DFT results

Y3ReO8 [P2_1/c, monoclinic] by r2SCAN meta-GGA → effective mass of electrons 2.60 m0
Sr2CrN3 [P-1, triclinic] by r2SCAN meta-GGA → effective mass of electrons 1.60 m0